Simulation summary

At the hybrid DFT (HSE06) level, a Si atom (bonded to 4 Si at 2.35 to 2.56 Å; 3.5 Å from the defect's centre; 7.6 Å into the Si from the interface) at a Si vacancy (charge 0; 7.7 Å into the Si from the interface) in a stack of SiO2 on Si(001) under 1.5% biaxial compression (remark: one small model of the interface) shows an intrinsic-atomic-orbital (IAO) charge of Si (ground state) of 0.00 e.

According to hybrid DFT (HSE06), a Si atom (bonded to 3 O at 1.62 to 2.17 Å and 1 H at 1.64 Å; bonded to the added H; 0.2 Å into the amorphous SiO2 from the interface) at an O vacancy with added 2 H (charge -2; 0.1 Å into the amorphous SiO2 from the interface) in a stack of orthorhombic Hf0.5Zr0.5O2(100) on amorphous SiO2 (remark: one small model of the interface; the alloy is an ordered stand-in) has an intrinsic-atomic-orbital (IAO) charge of Si (ground state) of 0.99 e.

At the hybrid DFT (HSE06) level, a Si atom (bonded to 3 O at 1.62 to 1.66 Å and 1 Si at 2.44 Å; 1.4 Å from the defect's centre; 5.7 Å into the amorphous SiO2 from the interface) at an O vacancy (charge 0; 5.5 Å into the amorphous SiO2 from the interface) in a stack of (1-100) GaN capped with SiO2 (remark: one small model of the interface) shows an intrinsic-atomic-orbital (IAO) charge of Si (ground state) of 1.40 e.

At the hybrid DFT (HSE06) level, a Si atom (bonded to 3 O at 1.60 to 1.65 Å and 1 Cl at 2.01 Å; bonded to the added Cl; 4.6 Å into the amorphous SiO2 from the interface at the Si face (0001) of 4H-SiC) at a Si dangling bond (backed by three O) with added Cl (charge 0; 5.0 Å into the amorphous SiO2 from the interface at the Si face (0001) of 4H-SiC) in a stack of SiO2 on 4H-SiC(0001) and (000-1) (remark: one small model of the interface) shows an intrinsic-atomic-orbital (IAO) charge of Si (ground state) of 1.66 e.

At the hybrid DFT (HSE06) level, a Si atom (bonded to 1 B at 2.08 Å and 3 Si at 2.38 to 2.46 Å; bonded to the added B; 1.6 Å into the Si from the Si/SiO2 interface at the channel's lower face) at a Si dangling bond (backed by two Si and one O) with B in place of the Si (charge 0; 1.0 Å into the Si from the Si/SiO2 interface at the channel's lower face) in a stack of HfO2/SiO2 (La-doped) on Si(001) (remark: one small model of the interface) shows an intrinsic-atomic-orbital (IAO) charge of Si (ground state) of 0.02 e.

According to hybrid DFT (HSE06), a Si atom (bonded to 1 O at 1.61 Å, 1 F at 1.81 Å and 2 Si at 2.33 to 2.38 Å; bonded to the added F; 0.5 Å into the Si0.75Ge0.25 from the Si0.75Ge0.25/SiO2 interface at the channel's upper face) at an O vacancy with added F (charge +1; at the Si0.75Ge0.25/SiO2 interface at the channel's upper face) in a stack of HfO2/SiO2 on strained Si0.75Ge0.25(001) with the in-plane lattice constant of Si (remark: one small model of the interface; the alloy is an ordered stand-in) has an intrinsic-atomic-orbital (IAO) charge of Si (ground state) of 1.00 e.

At the hybrid DFT (HSE06) level, a Si atom (bonded to 4 O at 1.59 to 1.77 Å; 2.9 Å from the defect's centre; 1.5 Å into the amorphous SiO2 from the Si/SiO2 interface at the channel's lower face) at an O vacancy (charge +2; 2.3 Å into the amorphous SiO2 from the SiO2/Hf0.5Zr0.5O2 interface nearest the channel's lower face) in a stack of Hf0.5Zr0.5O2/SiO2 on Si(001) (remark: one small model of the interface; includes a wider rearrangement of the stack; atoms move off their sites) shows an intrinsic-atomic-orbital (IAO) charge of Si (ground state) of 1.82 e.

At the hybrid DFT (HSE06) level, a Si atom (bonded to 3 O at 1.62 to 1.63 Å and 1 Si at 2.60 Å; 1.3 Å from the defect's centre; 3.5 Å into the amorphous SiO2 from the interface) at an O vacancy (charge 0; 3.4 Å into the amorphous SiO2 from the interface) in a stack of (001)-oriented monoclinic HfO2 on amorphous SiO2 (remark: one small model of the interface) shows an intrinsic-atomic-orbital (IAO) charge of Si (ground state) of 1.40 e.

According to hybrid DFT (HSE06), an added Si atom (bonded to 3 N at 1.78 to 1.80 Å; 0.8 Å into the Al0.25Ga0.75N from the interface at the metal face (0001) of Al0.25Ga0.75N) at a Ga dangling bond (backed by three N) with Si in place of the Ga (charge +1; spin moment 1 μB; 0.8 Å into the Al0.25Ga0.75N from the interface at the metal face (0001) of Al0.25Ga0.75N) in a stack of SiO2/Al0.25Ga0.75N (polar faces) (remark: one small model of the interface) has an intrinsic-atomic-orbital (IAO) charge of Si (ground state) of 1.12 e.